Calculated properties

[RPBE at r2SCAN's lattice] Si, oxygen at an interstitial site paired with nitrogen on a lattice site (O_i–N_Si), charge 0, C1 symmetry, local vibrational mode: the highest of 4, an asymmetric Si-O-Si stretch: harmonic wavenumber for a supercell of 64 lattice sites with single-k-point sampling = 1037 cm^-1
[HSE06] GaInZnO4 [R3m], vacancy on O's site, charge-neutral defect on the oxygen site surrounded by 1 Ga and 3 In in an ordered structural model (remark: its small supercell probably lowers the symmetry; a lower structure may have been missed; this charge state may not be the stable one): radial distance r from the vacancy site to each of the 2 nearest In atoms = 2.10 angstrom, distance of the 3rd closest indium atom from the vacancy center = 2.16 angstrom, distance from the vacancy to the nearest Ga atom = 2.21 angstrom
[RPBE//r2SCAN+rVV10] clean Mo(110), H2O adsorbed on a full inhibitor layer of acetylacetone (enol) (bound by Hacac → C5H7O2* + ½ H2; 3.3 per nm²), cell footprint 1.54 nm² (remark: r2SCAN+rVV10 missed its lab check on layers' densities and losses; includes a rearrangement of the surface; the reference surface relaxed to a lower form): molecular ΔE_ads (negative for binding) = 0.55 eV
[rev-vdW-DF2//r2SCAN+rVV10] hydroxylated (101) face of α-cristobalite (SiO2) bearing 4.9 Q³ silanols per nm², etch step (*CH2)(*O)2SiF + HF(g) + HF(g) → (*CH2)(*O)SiF2 + *OH + HF(g) (HF breaking the Si-O back bond, with a second HF as the proton's relay; CH2 in place of one of the site's O neighbours), computational cell spanning 1.63 nm² in the surface plane (remark: not checked against measurements): energy change on co-adsorbing the two unreacted molecules (negative means bound) = -1.29 eV, reaction energy from separated reactants to separated products = 0.19 eV, reaction energy ΔE at the most favourable site found (isolated reactants to isolated products) = -0.33 eV, reaction energy before product desorption (relative to isolated reactants) = -0.32 eV